formula  symmetry  case  theory  remark  result
monoclinic Ca₃Cu₃Zn₈  C2/m  neutral Cu vacancy (VCu) (4-fold site), 28-atom supercell  r2SCAN meta-GGA  -  electronic DOS in a window of about ±0.4 eV centered on the Fermi energy 0.383 states/eV per atom
YbNi2Ge2  I4/mmm  neutral B interstitial, 25-atom cell  MS-B86bl  -  electronic DOS in a window of about ±0.4 eV centered on the Fermi energy 0.579 states/eV per atom
cubic VPdNi₄  F4̄3m  -  r2SCAN meta-GGA  -  cell length a 6.530 Å; D_calc 9.355 g/cm^3; average nearest-neighbor distance 2.439 Å; mean Pd–neighbor distance (16 nearest neighbors) 2.737 Å
Hg3SSe2  Cc  -  Stillinger-Weber (force field)  -  wavenumber of the lowest-lying optical phonon at the Brillouin zone centre (negative if imaginary) 48.09 cm-1
monoclinic Mn₂Pd₃Ag₅Au  Cm  -  HSE06 hybrid DFT  -  magnetic moment 0.85 μB/atom
Cd2HgSe2Te  P3m1  Sb substituting for Te, 1 in 4  r2SCAN meta-GGA  doubtful: the moment doesn't fit the electron count, so bands are partly filled on this k-mesh  total magnetic moment per cell 0.556 μ_B; highest spin magnetic moment among all atomic sites 0.123 μ_B
monoclinic Fe₂Pd₈Ag  C2/m  (100) surface, film thickness 19.8 Å  EAM (force field)  -  surface energy σ 1.87 J m⁻²
orthorhombic LiEuO₂  Pnma  (100) surface, film thickness 11.3 Å  HSE06 hybrid DFT  -  magnetic moment 1.50 μB/atom
HfTe3  P21/m  Sn substituting for Hf, 25% Sn  rVV10  -  electronic DOS in a window of about ±0.4 eV centered on the Fermi energy 0.544 states/eV per atom
TiPt4Se10  P-3m1  neutral Pt vacancy (site 1 of 2), 45-atom cell  rVV10  -  electronic DOS in a window of about ±0.4 eV centered on the Fermi energy 0.437 states/eV per atom
triclinic GaPTe₂Se₂  P1  -  WC  doubtful: it relaxed to a cell whose proportions differ from the given one's by over 8%  volume per atom 28.9 Å3/atom
monoclinic V₂CuGa  P2₁/m  -  r²SCAN+SOC  doubtful: it includes the strain energy of another functional's geometry  heat of formation -0.12 eV/atom
tetragonal SrPtAl₆  P4/mmm  Pd on the Pt site (PdPt), sublattice concentration 1/4  r2SCAN meta-GGA  -  ΔE_sub 0.93 eV
monoclinic GaAl₂Te₃  C2/m  -  rVV10  without LO-TO splitting  maximum zone-center phonon frequency (no LO-TO splitting) 403 cm-1
trigonal ordered Rb₀.₅K₂.₅P  P3m1  (112̄0) surface, film thickness 14.1 Å  vdW-DF-cx  -  ionisation energy 1.21 eV
monoclinic La₃InO₃  C2/m  neutral O interstitial (Oᵢ), 28-atom supercell  HSE06 hybrid DFT  doubtful: the cell may not be fully relaxed  electronic DOS in a window of about ±0.4 eV centered on the Fermi energy 0.260 states/eV per atom
tetragonal SrMgGaGe₂  I4̄m2  -  PET-MAD-S 1.6 (machine-learned potential)  -  c44 15.43 GPa; Hill-averaged Poisson ratio 0.302; speed of sound (longitudinal, polycrystalline) 4.090 km s⁻¹; transverse elastic wave velocity in the polycrystal 2.177 km s⁻¹; θD from elastic constants 256.9 K
monoclinic Zn₆S₅Te  C2  -  r2SCAN meta-GGA  -  cell length a 12.31 Å; unit cell dimension b 5.506 Å; unit-cell edge length c 7.798 Å
rhombohedral ordered Cd₀.₈Hg₀.₂Se  R3m  (112̄0) surface, film thickness 6.5 Å  MACE-MPA-0+D3(BJ) (machine-learned potential)  -  surface energy σ 0.43 J m⁻²
monoclinic Fe₄ZnGa  C2/m  (100) surface, film thickness 10.5 Å  r2SCAN meta-GGA  -  surface energy σ 2.37 J m⁻²
orthorhombic BaGa₄O₇  Pmn2₁  Ge on the Ga site (GeGa) (site 1 of 2), 6.25% Ge-doped  HSE06 hybrid DFT  -  computed max. energy gap near EF 4.181 eV; computed gap between the highest occupied and lowest unoccupied levels 0.000 eV
K3Ni2F7  I4/mmm  O substituting for F (site 3 of 3), 1 in 14  HSE06 hybrid DFT  not the ground state; doubtful  computed max. energy gap near EF 2.494 eV
orthorhombic ordered CrSeCl₀.₅I₀.₅  Pmm2  freestanding sheet, 2 monolayers  HSE06 hybrid DFT  -  magnetic moment 1.00 μB/atom
orthorhombic Y₅Ge₃  Fmmm  neutral C in an interstitial position (Cᵢ), 32-atom supercell  DFT (PBEsol)  -  electronic DOS in a window of about ±0.4 eV centered on the Fermi energy 0.860 states/eV per atom
tetragonal CsKS  P4/nmm  neutral K vacancy (VK), 24-atom supercell  RS-DDH  doubtful: the result may have an error that comes from the set-up or the analysis  computed max. energy gap near EF 3.324 eV
rhombohedral W₂TiSi₂C₅  R3m  neutral Si vacancy (VSi) (site 2 of 2), 40-atom supercell  r2SCAN meta-GGA  -  average outward displacement of the defect's nearest neighbors 0.232 Å; displacement d_max of the most displaced host atom 0.275 Å
orthorhombic ordered Ga₀.₂₅Al₀.₇₅P₀.₅As₀.₅  Amm2  Sn on the As site (SnAs), sublattice concentration 1/8  r2SCAN meta-GGA  -  cell length a 3.926 Å; unit cell dimension b 7.907 Å; unit-cell edge length c 11.33 Å; average distance from the dopant site to its 4 nearest neighbors 2.599 Å; relative change in volume per atom 1.717 %
Mg2ZnO3  Cmc21  (110) surface, 9.8 Å film  revTPSS  -  CBM depth below vacuum 3.24 eV
tetragonal CuIn₅  I4/mcm  -  PBEsol+D3(BJ)  -  electronic DOS in a window of about ±0.4 eV centered on the Fermi energy 0.390 states/eV per atom
MgCdZnHgS4  I-4  -  DFT (PBEsol)  doubtful  average high-frequency dielectric constant 6.324; zero-frequency electronic refractive index (directional average) 2.515
SrCa2Te3  Immm  (010) surface, 16.1 Å film  r²SCAN+D3(BJ)-ATM  -  CBM depth below vacuum 2.67 eV
MoFeNi14  P4/mmm  neutral Ni vacancy (site 1 of 5), 32-atom cell, from the pure elements  DFT (PBEsol)  -  formation energy E_f 1.47 eV